Computed values

Formula & Symmetry & Case & Method & Calculated widest gap near the Fermi level [eV] & Calculated gap between filled and empty levels [eV] \\
\hline
H$_4$MgZnO$_4$ & C2/m, #12 & Sb at the Mg position (Sb$_{Mg}$), 1-in-4 replacement & DFT-LDA & 1.674 & 0.000 \\